Simulation summary

rev-vdW-DF2 predicts that AlH2F(ads) → AlHF(ads) + H(ads) on IrAl(110) with mixed Al/Ir termination has an Al-H bond length in the transition state (breaking bond) of 2.74 angstrom, an absolute value of the transition-state imaginary frequency, frozen slab of 412 cm⁻¹, a net Bader charge of the adsorbate at the transition state of 0.92 e and a ZPE(TS) − ZPE(reactant state) of -0.06 eV.
optB88-vdW//r2SCAN+rVV10 gives the reaction O-[C6H11]* + Hf(NMe2)4 → O-Hf(NMe2)3* + [C6H11]NMe2 (Hf(NMe2)4 = tetrakis(dimethylamido)hafnium) at a full inhibitor layer of 3-hexyne (bound by hexyne + H* → C6H11*; 2.8 per nm²) on Cu2O(100) with 5.6 bridging OH per 100 Å² (model for the native oxide on copper) (in-plane cell area 1.43 nm²) (remark: not checked against measurements; a higher saddle may lie on the way; from a constrained structure, not a true saddle) an energy of the transition state with respect to the separated reactants of 2.67 eV and a ΔE‡ (from the adsorbed state) of 3.45 eV.
r2SCAN+rVV10 predicts that Ti(OiPr)4 adsorbed on hydroxylated monoclinic HfO2(-111), with 2.3 terminal OH, 2.3 bridging OH and 2.3 H2O per nm² (coverage 0.57 per nm², intact) (remark: a bond of the surface opens) has a surface deformation energy of 1.97 eV, an adsorbate deformation energy of 2.26 eV, an interaction energy (E_int) of the distorted fragments, adsorbate and surface of -6.81 eV and a ΔEc,nl on adsorption (nonlocal dispersion term) of -1.30 eV.
r2SCAN-D4//ωB97X-D3(BJ) gives the dissociative attachment process e + Mo(O)H2 → H⁻ + Mo(O)H in the gas phase (remark: not checked against measurements) a 0 K thermochemical threshold energy of 2.22 eV.
rev-vdW-DF2//r2SCAN+rVV10 gives the etch step (*O)SiF3 + CF2(g) → SiF3-CF2-*O (CF2 inserting into the Si-O back bond; once the site has reacted with 2 HF) on amorphous SiO2 with 4.1 OH per nm² (at a site where one Si atom starts bonded to F at 1.56, F at 1.57, F at 1.57, O at 1.60 Å, 1.45 nm² cell) (remark: not checked against measurements; one patch of a glass that a learned potential made; one site of one small amorphous model; the surface is metastable, as it has a lower form) a binding energy of the reactant on the surface before reaction (negative if bound) of -0.37 eV, an energy change from the separated reactants to the product of -0.86 eV and a reaction energy from the separated reactants to the product, at the best site found of -0.94 eV.
r2SCAN+rVV10 gives SnCl4 adsorbed on bare Cu(111) (coverage 1.14 per nm², reacted: split into SnCl2 (on Cu) and 2 × Cl (on Cu), 2 Sn-Cl bonds opened) a Bader net charge of the original adsorbate of -1.46 e and a change in work function on adsorption (ΔΦ) of -0.05 eV.
detailed balance with unit sticking on RPBE//rev-vdW-DF2 predicts that the AlH3 adsorbate on Ir(111) (remark: the same calculation in rev-vdW-DF2 missed its lab check on binding energies; a bond is so stretched that an adsorbate may be little more than its pieces) has a lg(k_des/s⁻¹) at T = 200 °C of -21.3, a lg(k_des/s⁻¹) at T = 300 °C of -14.8 and a lg(k_des/s⁻¹) at T = 400 °C of -10.2.
optB88-vdW on rev-vdW-DF2 geometries predicts that an ordered monolayer of the alcohol C4H10O (R-OH → RO* + ½ H2, R = butyl) on Co(0001) (clean surface) (molecular coverage 5.44 nm⁻², 2 per periodic cell) (remark: this kind of calculation missed its lab check; such changes were mostly too negative; noisy by about 0.05 eV) has a ΔWF upon coating of -1.96 eV.
HSE gives a Si dangling bond (backed by two Si and one Ge) near the interface of HfO2/SiO2 on Si0.75Ge0.25(001) strained to Si (0.5 Å into the Si0.75Ge0.25 from interface 1, the upper (001) face of Si0.75Ge0.25 against SiO2) (remark: one site in one model; this method failed its lab check on Si and SiC) an ET,vert(0→-1) − EV(Si0.75Ge0.25) of 0.93 eV, a reorganization energy in the final charge state, q = 0 → -1 of 0.36 eV, an ET,vert(-1→0) − EV(Si0.75Ge0.25) of 0.14 eV, a reorganization energy in the final charge state, q = -1 → 0 of 0.43 eV and a 1D configuration coordinate offset ΔQ, charge states 0/-1 of 3.1 amu^½ Å.
optB88-vdW//rev-vdW-DF2 predicts that MoCl5 adsorbed on Mo(110) precovered with 10.7 NH per nm² (1.12 nm² cell) (remark: the same calculation in rev-vdW-DF2 missed its lab check on clean surfaces; the layer rearranges into a higher form than its reference, and a lower one may exist; an adsorbed state may be short-lived; it may split as it lands) has a shift in adsorption energy vs. the clean surface (positive if weaker) of 3.16 eV.
GGA-PBEsol predicts that Zn/Zr co-substituted wurtzite AlN with cation-site fractions of 8.33% Zn and 8.33% Zr ((0001) film, equibiaxial strain +3%, one SQS realization, cell contents Al40Zn4Zr4N48) (remark: the same calculation in r2SCAN+rVV10 missed its lab check) has an ε∞ perpendicular to c of 5.20 and a high-frequency dielectric constant parallel to the c axis of 5.52.
ωB97X-D3(BJ) predicts that gaseous Fe(C4H6)(CO)⁻ (quartet, anion of: (butadiene)(carbonyl)iron) has a zero-point energy EZP of 2.519 eV.
r2SCAN + one-dimensional multiphonon theory with HSE06 coupling predicts that an Ir interstitial in hexagonal gallium(III) nitride (N↑ − N↓ equivalent to 1 μB at q = 0 and 0 μB at q = -1) (remark: from an extrapolated curve; other routes probably dominate; such values missed their lab check badly, and real capture can be far faster) has a hole trapping cross-section at 300 K, direct multiphonon mechanism, trap charge -1 before capture of 3.8e-22 cm².
r2SCAN (VASP) predicts that Ca on Al's site at the intrinsic stacking fault on (111) in aluminum antimonide [#216] (net charge -1 e) has a Bader charge of Ca at the site nearest the fault plane of 1.4 e, a distance from Ca on the site closest to the fault plane to its nearest Sb neighbor of 2.973 angstrom, a distance of the Ca atom from its nominal position when occupying the site nearest the fault plane of 0.08 angstrom, a Bader charge of Ca far from the fault of 1.4 e, a shortest Ca–Sb bond length far from the fault of 2.962 angstrom and an off-center displacement of Ca far from the fault of 0.04 angstrom.
rev-vdW-DF2 gives the band of the wag of PH2 bonded to Si (one mode per cell) at the reacting site after the step PH3(g) → PH2* + H* (at the two atoms of one dimer (bare Si and bare C)) on bare Si(001) slab with the (2×1) reconstruction (2.4 nm² per periodic cell) (remark: not checked against measurements; the product may have lower forms) an IR intensity per cell from the dynamic dipole normal to the surface of 0.1 km/mol.
PBE0-D3(BJ)//ωB97X-D3(BJ) predicts that the gas-phase dissociative ionization e⁻ + ZrCl2(NEt2) → ZrCl2⁺ + NEt2 + 2 e⁻ (remark: not checked against measurements) has a 0 K thermochemical threshold energy of 11.23 eV.